DFT results

formula, symmetry, functional, volume [Å³/atom]
Ga3PSb2, F222, MACE-MPA-0 (machine-learned potential), 26.5